Computed values

When the etch step (*N)2(*NH)Si(OH) + HF(g) + NH3(g) → (*N)2(*NH)SiF + H2O(g) + NH3(g) (HF replacing OH, with NH3 as the proton's relay) on (0001) face of beta-Si3N4 carrying 6.0 OH and 6.0 NH groups per square nanometer (1.50 nm² cell) is calculated with HSE06-D3(BJ)//r2SCAN+rVV10 (remark: one edge is a state of the slab's back; the surface is metastable, as it has a lower form), the calculated gap of the thin slab with its surface states (before the step) is 5.01 eV, the highest occupied level of the slab (before the step, relative to vacuum) is -7.26 eV, the lowest unoccupied level of the slab (before the step, relative to vacuum) is -2.25 eV, the calculated gap of the thin slab with its surface states (after the step, with any gaseous product gone) is 4.99 eV, the highest occupied level of the slab (after the step, with any gaseous product gone, relative to vacuum) is -7.23 eV and the lowest unoccupied level of the slab (after the step, with any gaseous product gone, relative to vacuum) is -2.24 eV.